Calculated properties

crystal	space group	case	method	remark	result
clean RuAl(110) slab	-	C atom (in C5MoO5; bonded to O and Mo; one of 2 alike) of reacted Mo(CO)6 (split into C5MoO5 (on Al and Ru) and CO (on Al and Ru)), at a coverage of 1.00/nm²	r2SCAN on r2SCAN+rVV10 geometries	other products may be lower	Bader charge of C (ground state) 0.95 e; Bader charge of C (with the core hole, counting its charge) 0.35 e; adsorbate's gain of Bader electrons with the core hole (which overstates the charge transfer) 0.93
bare amorphous InGaZnO4	-	C atom (bonded to F and 2 C, and to Ga of the surface) of intact adsorbed hexafluorobutadiene, coverage 0.86 per nm²	r2SCAN on r2SCAN+rVV10 geometries	one small patch, and a learned potential made the glass; a bond of the surface opens	Bader charge of C (ground state) 0.33 e; Bader charge of C (with the core hole, counting its charge) -0.45 e; adsorbate's gain of Bader electrons with the core hole (which overstates the charge transfer) 0.57
monoclinic HfO2	-	C–C defect pair (C_O–C_O), charge 0, on the O site with 4 Hf at 2.14 to 2.25 Å and the O site with 3 Hf at 2.04 to 2.14 Å, atom: C with 1 C at 1.39 Å and 4 Hf at 2.14 to 2.49 Å, part of the defect	DFT (r2SCAN)	-	Bader charge of C (ground state) -1.16 e
gaseous tricarbonyl(methylcyclopentadienyl)manganese (Mn(MeCp)(CO)3)	-	C atom (bonded to H, 2 C and Mn; C-C 1.41 to 1.43 Å, C-Mn 2.14 Å; one of 2 alike), isolated molecule	r2SCAN on r2SCAN+rVV10 geometries	-	Bader charge of C (ground state) -0.13 e; Bader charge of C (with the core hole, counting its charge) -1.22 e
SiO2(101) (α-cristobalite, single SiOH: 4.9 nm⁻²)	-	C atom (in C6H19HfInN3O2; bonded to 3 H and N; 1.3 Å above the adsorbate-free surface's top heavy atom) of the adsorbed product of the step In-O-H* + Hf(NMe2)4 → In-O-Hf(NMe2)3* + HNMe2 (earlier: InMe3 binds at O-H and loses Me as CH4, then H2O replaces the grafted group's Me with OH, releasing CH4 (twice)), at a coverage of 0.61/nm²	r2SCAN on r2SCAN+rVV10 geometries	the product may have lower forms	Bader charge of C (ground state) 0.38 e; Bader charge of C (with the core hole, counting its charge) -0.74 e; adsorbate's gain of Bader electrons with the core hole (which overstates the charge transfer) 0.06
Ni3Si	Pm-3m	C migration by the interstitial mechanism, at the highest saddle for diffusion in three dimensions, C next to 4 Ni	DFT (r2SCAN)	-	Bader charge of C -0.93 e; Bader volume of C 8.1 Å³
gaseous tris(trimethylsilyl)antimony (Sb(SiMe3)3)	-	C atom (bonded to 3 H and Si; one of 9 alike), isolated molecular species	r2SCAN on r2SCAN+rVV10 geometries	-	Bader charge of C (ground state) -0.65 e; Bader charge of C (with the core hole, counting its charge) -1.36 e; range of the initial-state C 1s shifts over the like atoms (highest less lowest) 0.09 eV
pristine bixbyite-type Y2O3(111)	-	C atom (in C2H3O2; bonded to 3 H and C) of reacted acetic acid (split into C2H3O2 (on Y) and H (on O)), at a coverage of 0.52/nm²	r2SCAN on r2SCAN+rVV10 geometries	other products may be lower	Bader charge of C (ground state) -0.02 e; Bader charge of C (with the core hole, counting its charge) -1.09 e; adsorbate's gain of Bader electrons with the core hole (which overstates the charge transfer) 0.11